Computed values

According to a dielectric-dependent hybrid + spin-orbit coupling, a β-Al0.5Ga1.5O3/β-Al1.25Ga0.75O3 heterostructure, pseudomorphic on β-Al1.25Ga0.75O3(−201) (remark: this method failed a lab check: barrier for holes) has a barrier height for holes going from the first layer to the second layer of 0.255 eV.
At the a dielectric-dependent hybrid + spin-orbit coupling level, a LaYO3/BaZr0.75Hf0.25O3 heterostructure, pseudomorphic on LaYO3(001) shows a barrier height for holes going from the first layer to the second layer of 0.189 eV, a calculated energy gap of the first layer of 6.857 eV and a calculated energy gap of the second layer of 5.179 eV.
At the a dielectric-dependent hybrid + spin-orbit coupling level, a BiScO3/SrHfO3 heterostructure, pseudomorphic on LaScO3(001) shows a barrier height for holes going from the first layer to the second layer of 1.178 eV, a calculated energy gap of the first layer of 3.465 eV and a calculated energy gap of the second layer of 6.402 eV.
According to a dielectric-dependent hybrid + spin-orbit coupling, LaAl0.5Lu0.5O3/Sr0.5Pb0.5Zr0.75Ti0.25O3 on LaAl0.5Lu0.5O3(001) has a barrier height for holes going from the first layer to the second layer of -0.627 eV, a calculated energy gap of the first layer of 6.499 eV and a calculated energy gap of the second layer of 3.560 eV.
According to HSE06 + spin-orbit coupling, a Ge/In0.75Ga0.25P heterostructure, pseudomorphic on In0.75Ga0.25P(110) has a barrier height for holes going from the first layer to the second layer of 1.034 eV, a calculated energy gap of the first layer of 0.281 eV and a calculated energy gap of the second layer of 1.564 eV.
At the HSE06 + spin-orbit coupling level, a ZnS0.1875Te0.8125/AlAs0.5625Sb0.4375 heterostructure, pseudomorphic on InP(110) shows a barrier height for holes going from the first layer to the second layer of -0.171 eV, a calculated energy gap of the first layer of 1.881 eV and a calculated energy gap of the second layer of 1.565 eV.
According to a dielectric-dependent hybrid + spin-orbit coupling, Na0.5Ag0.5Ta0.5Nb0.5O3/PbHf0.25Ti0.75O3 on PbHf0.25Ti0.75O3(001) has a barrier height for holes going from the first layer to the second layer of -0.523 eV, a calculated energy gap of the first layer of 3.068 eV and a calculated energy gap of the second layer of 2.509 eV.
According to a dielectric-dependent hybrid + spin-orbit coupling, a BiGa0.75Sc0.25O3/SrTiO3 heterostructure, pseudomorphic on BiGa0.75Sc0.25O3(001) has a barrier height for holes going from the first layer to the second layer of 0.676 eV, a calculated energy gap of the first layer of 3.271 eV and a calculated energy gap of the second layer of 3.441 eV.
At the a dielectric-dependent hybrid + spin-orbit coupling level, KTa0.25Nb0.75O3/LaScO3 on YScO3(001) shows a barrier height for holes going from the first layer to the second layer of -0.061 eV, a calculated energy gap of the first layer of 3.081 eV and a calculated energy gap of the second layer of 6.212 eV.
At the a dielectric-dependent hybrid + spin-orbit coupling level, a Sr0.5Pb0.5SnO3/LaInO3 heterostructure, pseudomorphic on NdScO3(001) shows a barrier height for holes going from the first layer to the second layer of 0.303 eV, a calculated energy gap of the first layer of 3.345 eV and a calculated energy gap of the second layer of 4.915 eV.
At the a dielectric-dependent hybrid + spin-orbit coupling level, a KTa0.25Nb0.75O3/BiInO3 heterostructure, pseudomorphic on BiInO3(001) shows a barrier height for holes going from the first layer to the second layer of -0.337 eV, a calculated energy gap of the first layer of 2.824 eV and a calculated energy gap of the second layer of 3.432 eV.
According to a dielectric-dependent hybrid + spin-orbit coupling, a BiAl0.75Y0.25O3/LaScO3 heterostructure, pseudomorphic on KNb0.5Sb0.5O3(001) has a barrier height for holes going from the first layer to the second layer of 0.440 eV, a calculated energy gap of the first layer of 3.488 eV and a calculated energy gap of the second layer of 6.204 eV.